DFT results

With r2SCAN, we obtain for TiV2Pd8 in C2/m a plasma frequency ωp of 1.94 eV, a root-mean-square Fermi velocity of 1.69 ×10⁵ m/s, a bulk resistivity × electron mean free path of 24.1 ×10⁻¹⁶ Ω m², a ħω_p,min of 1.80 eV, a largest principal value of ωp of 2.09 eV and a resistivity–mean free path product along the best axis of 20.9 ×10⁻¹⁶ Ω m².
With r2SCAN, we obtain for Sn3AgSr in Cmcm a plasma frequency ωp of 5.24 eV, a root-mean-square Fermi velocity of 9.99 ×10⁵ m/s, a bulk resistivity × electron mean free path of 19.5 ×10⁻¹⁶ Ω m², a ħω_p,min of 2.32 eV, a largest principal value of ωp of 6.49 eV and a resistivity–mean free path product along the best axis of 13.1 ×10⁻¹⁶ Ω m².
With r2SCAN, we obtain for Au2Rb4Cs2O in I4/mmm a plasma frequency ωp of 2.16 eV, a root-mean-square Fermi velocity of 3.30 ×10⁵ m/s, a bulk resistivity × electron mean free path of 37.4 ×10⁻¹⁶ Ω m², a ħω_p,min of 2.08 eV, a largest principal value of ωp of 2.20 eV and a resistivity–mean free path product along the best axis of 35.7 ×10⁻¹⁶ Ω m².
With r2SCAN, we obtain for Y5Pd2Bi in I4/mcm a plasma frequency ωp of 1.85 eV, a root-mean-square Fermi velocity of 2.23 ×10⁵ m/s, a bulk resistivity × electron mean free path of 34.6 ×10⁻¹⁶ Ω m², a ħω_p,min of 1.82 eV, a largest principal value of ωp of 1.92 eV and a resistivity–mean free path product along the best axis of 32.4 ×10⁻¹⁶ Ω m².
With r2SCAN, we obtain for Pt2Si3 in Pnma a plasma frequency ωp of 3.82 eV, a root-mean-square Fermi velocity of 6.83 ×10⁵ m/s, a bulk resistivity × electron mean free path of 24.3 ×10⁻¹⁶ Ω m², a ħω_p,min of 1.69 eV, a largest principal value of ωp of 5.12 eV and a resistivity–mean free path product along the best axis of 13.6 ×10⁻¹⁶ Ω m².
With r2SCAN, we obtain for Rh3Ti2Zr in P4/mmm a plasma frequency ωp of 3.52 eV, a root-mean-square Fermi velocity of 3.32 ×10⁵ m/s, a bulk resistivity × electron mean free path of 14.5 ×10⁻¹⁶ Ω m², a ħω_p,min of 2.28 eV, a largest principal value of ωp of 3.99 eV and a resistivity–mean free path product along the best axis of 11.8 ×10⁻¹⁶ Ω m².
With r2SCAN, we obtain for Rh2WMg in P4/mmm a plasma frequency ωp of 6.35 eV, a root-mean-square Fermi velocity of 6.45 ×10⁵ m/s, a bulk resistivity × electron mean free path of 8.15 ×10⁻¹⁶ Ω m², a ħω_p,min of 6.22 eV, a largest principal value of ωp of 6.60 eV and a resistivity–mean free path product along the best axis of 7.93 ×10⁻¹⁶ Ω m².
Calculations on Zn5Nb in Cmmm with r2SCAN yield a plasma frequency ωp of 4.69 eV, a root-mean-square Fermi velocity of 6.84 ×10⁵ m/s, a bulk resistivity × electron mean free path of 16.5 ×10⁻¹⁶ Ω m², a ħω_p,min of 4.07 eV, a largest principal value of ωp of 5.64 eV and a resistivity–mean free path product along the best axis of 12.0 ×10⁻¹⁶ Ω m².
With r2SCAN, we obtain for GaPdIrSc in I-4m2 a plasma frequency ωp of 5.15 eV, a root-mean-square Fermi velocity of 7.98 ×10⁵ m/s, a bulk resistivity × electron mean free path of 14.9 ×10⁻¹⁶ Ω m², a ħω_p,min of 2.60 eV, a largest principal value of ωp of 8.13 eV and a resistivity–mean free path product along the best axis of 6.13 ×10⁻¹⁶ Ω m².
Calculations on Au5In2Ga in P1 with r2SCAN yield a plasma frequency ωp of 6.13 eV, a root-mean-square Fermi velocity of 9.39 ×10⁵ m/s, a bulk resistivity × electron mean free path of 13.0 ×10⁻¹⁶ Ω m², a ħω_p,min of 5.67 eV, a largest principal value of ωp of 6.50 eV and a resistivity–mean free path product along the best axis of 11.8 ×10⁻¹⁶ Ω m².
With r2SCAN, we obtain for PtCoV2 in P4/mmm a plasma frequency ωp of 5.48 eV, a root-mean-square Fermi velocity of 4.29 ×10⁵ m/s, a bulk resistivity × electron mean free path of 7.63 ×10⁻¹⁶ Ω m², a ħω_p,min of 4.58 eV, a largest principal value of ωp of 5.87 eV and a resistivity–mean free path product along the best axis of 6.17 ×10⁻¹⁶ Ω m².
Calculations on Ca3Au3Ga2 in Cmcm with r2SCAN yield a plasma frequency ωp of 3.12 eV, a root-mean-square Fermi velocity of 4.10 ×10⁵ m/s, a bulk resistivity × electron mean free path of 22.7 ×10⁻¹⁶ Ω m², a ħω_p,min of 2.08 eV, a largest principal value of ωp of 3.67 eV and a resistivity–mean free path product along the best axis of 16.2 ×10⁻¹⁶ Ω m².
Calculations on VWIr3 in P-1 with r2SCAN yield a plasma frequency ωp of 3.75 eV, a root-mean-square Fermi velocity of 3.24 ×10⁵ m/s, a bulk resistivity × electron mean free path of 12.7 ×10⁻¹⁶ Ω m², a ħω_p,min of 3.32 eV, a largest principal value of ωp of 4.28 eV and a resistivity–mean free path product along the best axis of 10.1 ×10⁻¹⁶ Ω m².
Calculations on Co3Ti2Zr3 in Cmcm with r2SCAN yield a plasma frequency ωp of 2.56 eV, a root-mean-square Fermi velocity of 2.14 ×10⁵ m/s, a bulk resistivity × electron mean free path of 17.2 ×10⁻¹⁶ Ω m², a ħω_p,min of 1.49 eV, a largest principal value of ωp of 3.58 eV and a resistivity–mean free path product along the best axis of 9.41 ×10⁻¹⁶ Ω m².
With r2SCAN, we obtain for AgCuIr in P4/nmm a plasma frequency ωp of 5.28 eV, a root-mean-square Fermi velocity of 6.53 ×10⁵ m/s, a bulk resistivity × electron mean free path of 13.6 ×10⁻¹⁶ Ω m², a ħω_p,min of 4.04 eV, a largest principal value of ωp of 5.81 eV and a resistivity–mean free path product along the best axis of 11.3 ×10⁻¹⁶ Ω m².
With r2SCAN, we obtain for Ga5AuSc in P4/mmm a plasma frequency ωp of 5.97 eV, a root-mean-square Fermi velocity of 8.74 ×10⁵ m/s, a bulk resistivity × electron mean free path of 12.8 ×10⁻¹⁶ Ω m², a ħω_p,min of 4.48 eV, a largest principal value of ωp of 6.59 eV and a resistivity–mean free path product along the best axis of 10.7 ×10⁻¹⁶ Ω m².
Calculations on Pt6Ba2BSb in R-3m with r2SCAN yield a plasma frequency ωp of 2.07 eV, a root-mean-square Fermi velocity of 2.78 ×10⁵ m/s, a bulk resistivity × electron mean free path of 37.3 ×10⁻¹⁶ Ω m², a ħω_p,min of 1.84 eV, a largest principal value of ωp of 2.18 eV and a resistivity–mean free path product along the best axis of 34.3 ×10⁻¹⁶ Ω m².
With r2SCAN, we obtain for GaMg4Ca in Pmma a plasma frequency ωp of 3.96 eV, a root-mean-square Fermi velocity of 6.51 ×10⁵ m/s, a bulk resistivity × electron mean free path of 21.6 ×10⁻¹⁶ Ω m², a ħω_p,min of 3.24 eV, a largest principal value of ωp of 4.61 eV and a resistivity–mean free path product along the best axis of 16.7 ×10⁻¹⁶ Ω m².
Calculations on Au2CuBa2 in C2/m with r2SCAN yield a plasma frequency ωp of 2.83 eV, a root-mean-square Fermi velocity of 4.00 ×10⁵ m/s, a bulk resistivity × electron mean free path of 27.6 ×10⁻¹⁶ Ω m², a ħω_p,min of 2.49 eV, a largest principal value of ωp of 3.23 eV and a resistivity–mean free path product along the best axis of 23.2 ×10⁻¹⁶ Ω m².
With r2SCAN, we obtain for chromium tetraboride (CrB4) in Immm a plasma frequency ωp of 2.46 eV, a root-mean-square Fermi velocity of 4.51 ×10⁵ m/s, a bulk resistivity × electron mean free path of 38.6 ×10⁻¹⁶ Ω m², a ħω_p,min of 1.39 eV, a largest principal value of ωp of 3.11 eV and a resistivity–mean free path product along the best axis of 26.5 ×10⁻¹⁶ Ω m².
With r2SCAN, we obtain for Al2CrW in P4mm a plasma frequency ωp of 4.06 eV, a root-mean-square Fermi velocity of 4.76 ×10⁵ m/s, a bulk resistivity × electron mean free path of 14.6 ×10⁻¹⁶ Ω m², a ħω_p,min of 2.51 eV, a largest principal value of ωp of 4.65 eV and a resistivity–mean free path product along the best axis of 11.3 ×10⁻¹⁶ Ω m².
Calculations on ZnZrHf2 in P4mm with r2SCAN yield a plasma frequency ωp of 4.03 eV, a root-mean-square Fermi velocity of 3.82 ×10⁵ m/s, a bulk resistivity × electron mean free path of 12.7 ×10⁻¹⁶ Ω m², a ħω_p,min of 2.89 eV, a largest principal value of ωp of 4.49 eV and a resistivity–mean free path product along the best axis of 10.4 ×10⁻¹⁶ Ω m².
Calculations on SrNb2As2 in I4/mmm with r2SCAN yield a plasma frequency ωp of 3.75 eV, a root-mean-square Fermi velocity of 5.58 ×10⁵ m/s, a bulk resistivity × electron mean free path of 20.7 ×10⁻¹⁶ Ω m², a ħω_p,min of 2.20 eV, a largest principal value of ωp of 4.32 eV and a resistivity–mean free path product along the best axis of 16.4 ×10⁻¹⁶ Ω m².
Calculations on Be8Re3Ta in P3m1 with r2SCAN yield a plasma frequency ωp of 4.21 eV, a root-mean-square Fermi velocity of 5.58 ×10⁵ m/s, a bulk resistivity × electron mean free path of 16.3 ×10⁻¹⁶ Ω m², a ħω_p,min of 3.88 eV, a largest principal value of ωp of 4.79 eV and a resistivity–mean free path product along the best axis of 12.8 ×10⁻¹⁶ Ω m².
With r2SCAN, we obtain for GaMgSc3 in Cmcm a plasma frequency ωp of 2.17 eV, a root-mean-square Fermi velocity of 2.31 ×10⁵ m/s, a bulk resistivity × electron mean free path of 26.2 ×10⁻¹⁶ Ω m², a ħω_p,min of 1.91 eV, a largest principal value of ωp of 2.43 eV and a resistivity–mean free path product along the best axis of 21.2 ×10⁻¹⁶ Ω m².
With r2SCAN, we obtain for Zr4ScS8 in R-3m a plasma frequency ωp of 3.52 eV, a root-mean-square Fermi velocity of 5.56 ×10⁵ m/s, a bulk resistivity × electron mean free path of 23.1 ×10⁻¹⁶ Ω m², a ħω_p,min of 2.50 eV, a largest principal value of ωp of 3.94 eV and a resistivity–mean free path product along the best axis of 18.5 ×10⁻¹⁶ Ω m².
Calculations on Zr3Hf2CaN6 in C2/m with r2SCAN yield a plasma frequency ωp of 4.80 eV, a root-mean-square Fermi velocity of 6.92 ×10⁵ m/s, a bulk resistivity × electron mean free path of 15.8 ×10⁻¹⁶ Ω m², a ħω_p,min of 4.24 eV, a largest principal value of ωp of 5.32 eV and a resistivity–mean free path product along the best axis of 13.3 ×10⁻¹⁶ Ω m².
Calculations on GaNiIr2 in P4/mmm with r2SCAN yield a plasma frequency ωp of 3.71 eV, a root-mean-square Fermi velocity of 3.51 ×10⁵ m/s, a bulk resistivity × electron mean free path of 14.7 ×10⁻¹⁶ Ω m², a ħω_p,min of 3.35 eV, a largest principal value of ωp of 4.34 eV and a resistivity–mean free path product along the best axis of 10.3 ×10⁻¹⁶ Ω m².
With r2SCAN, we obtain for AgCuSb in F-43m a plasma frequency ωp of 6.97 eV, a root-mean-square Fermi velocity of 10.5 ×10⁵ m/s and a bulk resistivity × electron mean free path of 10.8 ×10⁻¹⁶ Ω m².
With r2SCAN, we obtain for Al2In4Ca3 in C2/m a plasma frequency ωp of 3.16 eV, a root-mean-square Fermi velocity of 4.90 ×10⁵ m/s, a bulk resistivity × electron mean free path of 26.8 ×10⁻¹⁶ Ω m², a ħω_p,min of 2.64 eV, a largest principal value of ωp of 3.75 eV and a resistivity–mean free path product along the best axis of 20.5 ×10⁻¹⁶ Ω m².
Calculations on Al2Pd4Sc3 in P-3m1 with r2SCAN yield a plasma frequency ωp of 3.01 eV, a root-mean-square Fermi velocity of 3.17 ×10⁵ m/s, a bulk resistivity × electron mean free path of 18.5 ×10⁻¹⁶ Ω m², a ħω_p,min of 2.34 eV, a largest principal value of ωp of 3.30 eV and a resistivity–mean free path product along the best axis of 15.9 ×10⁻¹⁶ Ω m².
With r2SCAN+rVV10, we obtain for Sn2YTl3Se6 in C2/m a plasma frequency ωp of 2.04 eV, a root-mean-square Fermi velocity of 2.97 ×10⁵ m/s, a bulk resistivity × electron mean free path of 37.7 ×10⁻¹⁶ Ω m², a ħω_p,min of 1.67 eV, a largest principal value of ωp of 2.47 eV and a resistivity–mean free path product along the best axis of 25.5 ×10⁻¹⁶ Ω m².